| formula | symmetry | functional | remark | bulk-to-shear modulus ratio | vl [km/s] | shear wave velocity [km/s] | Debye sound velocity vD [km/s] | T_Debye [K] | κ_min [W m-1 K-1] |
|---|---|---|---|---|---|---|---|---|---|
| tetragonal ClLaO | - | r2SCAN | - | 2.04 | 4.85 | 2.64 | 2.95 | 325 | 0.77 |
| Mg3P2 | P-3m1, #164 | r2SCAN | - | 2.17 | 6.79 | 3.63 | 4.05 | 449 | 1.1 |
| Ga10GeO20Pb3 | C2/m, #12 | r2SCAN | - | 2.23 | 5.26 | 2.79 | 3.11 | 394 | 1.1 |
| BaIr4Se8 | C2/m, #12 | r2SCAN | - | 1.96 | 4.24 | 2.34 | 2.60 | 279 | 0.64 |
| Ca2Se4Sn | Cmmm, #65 | r2SCAN+rVV10 | - | 1.55 | 4.13 | 2.43 | 2.70 | 264 | 0.54 |
| Ca10O26P6 | P-3, #147 | r2SCAN | - | 1.93 | 7.09 | 3.92 | 4.37 | 563 | 1.6 |
| SrHo2S4 | Pnma | r2SCAN | - | 1.84 | 4.62 | 2.59 | 2.88 | 297 | 0.65 |
| F2OTi | C2221, #20 | r2SCAN+rVV10 | - | 1.56 | 5.69 | 3.34 | 3.71 | 481 | 1.3 |
| Ba3IrN3 | P63/m, #176 | r2SCAN | metallic, and in good metals electrons carry most of the heat | 1.88 | 3.80 | 2.12 | 2.36 | 248 | 0.56 |
| SrPaCl6 | R-3 | r2SCAN+rVV10 | - | 2.20 | 2.85 | 1.51 | 1.69 | 161 | 0.33 |
| MoSeTe3W | P3m1, #156 | r2SCAN+rVV10 | - | 1.32 | 3.20 | 1.97 | 2.17 | 223 | 0.47 |
| As2PtRb2 | Cmcm, #63 | r2SCAN+rVV10 | - | 2.00 | 2.66 | 1.46 | 1.62 | 156 | 0.32 |
| Gd2Cu2Cd | P4/mbm | r2SCAN | metallic, and in good metals electrons carry most of the heat | 2.62 | 3.52 | 1.77 | 1.99 | 213 | 0.51 |
| F4GeZn | P-1, #2 | r2SCAN+rVV10 | - | 1.47 | 3.60 | 2.15 | 2.38 | 301 | 0.79 |
| BrCF3 | P21/c, #14 | r2SCAN+rVV10 | - | 1.89 | 2.25 | 1.25 | 1.39 | 162 | 0.40 |
| Ru6SbZr5 | Immm, #71 | r2SCAN | metallic, and in good metals electrons carry most of the heat | 2.38 | 5.65 | 2.93 | 3.28 | 379 | 0.96 |
| C6H17GeN3S3 | P-1 | r2SCAN+rVV10 | - | 2.20 | 3.91 | 2.08 | 2.32 | 326 | 1.0 |
| SSbSc4Se2 | P2/m, #10 | r2SCAN | metallic, and in good metals electrons carry most of the heat | 1.70 | 5.57 | 3.20 | 3.55 | 383 | 0.87 |
| La2PdZn3 | Pmm2 | r2SCAN | metallic, and in good metals electrons carry most of the heat | 3.72 | 3.52 | 1.56 | 1.77 | 186 | 0.46 |
| Zr5InPb3 | P63/mcm | r2SCAN | metallic, and in good metals electrons carry most of the heat | 1.70 | 4.39 | 2.52 | 2.80 | 293 | 0.65 |
| MgO7P2Sr | P21/c, #14 | r2SCAN | - | 1.59 | 6.08 | 3.56 | 3.95 | 503 | 1.3 |
| Ni2Si2Tm | I4/mmm, #139 | r2SCAN | metallic, and in good metals electrons carry most of the heat | 1.99 | 5.68 | 3.12 | 3.47 | 425 | 1.1 |
| Au2Se | Pn-3m, #224 | r2SCAN+rVV10 | - | 73.5 | 2.72 | 0.31 | 0.36 | 35 | 0.20 |
| BiGaO2S | P4mm, #99 | r2SCAN | - | 2.39 | 4.90 | 2.54 | 2.84 | 335 | 0.87 |